Simulation summary

Within MACE-MPA-0 (machine-learned potential), C15b SnCu₄Mg is found to have a volume of 14.9 Å³/atom.